{"formula": "NiO6SbV", "sg": "P-31c, #163", "xc": "r2SCAN+U", "remark": "has imaginary modes; without LO-TO splitting", "highest phonon wavenumber at q = 0 (without LO–TO splitting) [cm⁻¹]": 709}